First-principles data

Calculations on RbSmCdCl$_{6}$ (P$\bar{3}$1c) with HSE06 hybrid DFT (remark: 4f levels left out) yield a computed direct band gap of 5.68 eV.